When an (100)-oriented 180° domain boundary in polar orthorhombic Hf₀.₅Zr₀.₅O₂, space group Pca2_1 (with the tetragonal pattern kept and the polar layers in register, cations ordered in planes that alternate along c, at +2% biaxial strain across the polar axis) is calculated with r2SCAN+rVV10 (remark: not checked against measurements; the cell's two walls differ), the wall energy is 199.6 mJ/m², the barrier for the whole wall to move one step (with oxygen staying in its cation tetrahedron) is 105.2 mJ/m² and the field that removes the barrier for the whole wall to move at 0 K (with oxygen staying in its cation tetrahedron) is 11 MV/cm. We ran optB88-vdW//rev-vdW-DF2 on the elementary step CCH₂CH₂CCCHCHC* + * → CCH₂CH₂C* + CCHCHC* on Ir(111) (remark: not checked against measurements) and found that its reaction energy (each species adsorbed separately) is -0.17 eV. When the gas-phase reaction CH3C(CH3)C(CH3)CH3 → CH3C(CH3)CCH3 + CH3 is calculated with a collision-limit estimate on ωB97M(2)//PBE0-D3(BJ) with Lindemann falloff (remark: not checked against measurements), the log10 of an upper bound on the rate constant in s⁻¹ (300 °C, in 100 Pa of N2) is -17.8. We ran scalar-relativistic PBE0 on the isolated neutral K–Zr diatomic system (lowest-energy electronic solution found, classical scattering integral over the repulsive part of the pair potential, energy as E_CM) (remark: not checked against measurements) and found that its momentum-transfer cross section (at 100 eV) is 4.27 Å², its momentum-transfer cross section (at 300 eV) is 2.52 Å², its momentum-transfer cross section (at 1000 eV) is 1.27 Å² and its momentum-transfer cross section (at 3000 eV) is 0.606 Å².